r²SCAN run on rhombohedral GeSi8C (R3m), (10-10) biaxial strain, ε = +1% finished: lowest zone-center optical phonon frequency (negative if imaginary) = 76.11 1/cm
r²SCAN run on tetragonal ordered Hf0.25Zr0.5Ti0.25O2 (P-42m), (100) biaxial strain, ε = -0.5% finished: εs = 29.5
PBEsol run on MgY2F8 (C2/m) finished: lowest zone-center optical phonon frequency (negative if imaginary) = 107.8 1/cm, orientationally averaged electronic relative permittivity εr,∞ = 2.385, isotropically averaged refractive index n(λ → ∞) = 1.544
PBEsol run on rhombohedral Na3MoO3F3 (R3), (0001) biaxial strain, ε = -4.5% finished: lowest zone-center optical phonon frequency (negative if imaginary) = 133.5 1/cm, orientationally averaged electronic relative permittivity εr,∞ = 2.598, isotropically averaged refractive index n(λ → ∞) = 1.612, birefringence Δn (ne − no) = -0.097
sX-LDA run on tetragonal ordered Hg2Se0.5S0.5Po (I-4) finished: calculated energy band gap = 0.00 eV
PBEsol run on Fe5SiAs (P4/mmm) finished: shear sound speed (polycrystalline) = 2.426 km/s, θD from the mean sound velocity = 358.0 K
GAM run on triclinic Cd3Hg3S2Se4 (P1) finished: mean atomic volume = 30.5 Å3/atom
PET-OMat-S (machine-learned potential) run on SnGeSiN4 (Imma) finished: bulk modulus B0 = 210 GPa
HSE06 run on monoclinic ordered PbSe0.2Te0.8 (C2/m), (010) biaxial strain, ε = +2% finished: distance from selenium to the furthest atom in its first coordination sphere = 3.209 Å, perpendicular strain ε⊥ along the (010) normal = -1.297 %
HISS+SOC run on tetragonal Rb2Ca2SbBi (P4mm) (remark: without LO-TO splitting) finished: highest optical phonon frequency at Γ = 195 1/cm
HSE06 run on orthorhombic ReVB2 (Amm2) finished: ΔEf = -0.67 eV/atom
PBEsol run on tetragonal Rb2NbSeCl5 (I4mm) (remark: without LO-TO splitting) finished: highest optical phonon frequency at Γ = 338 1/cm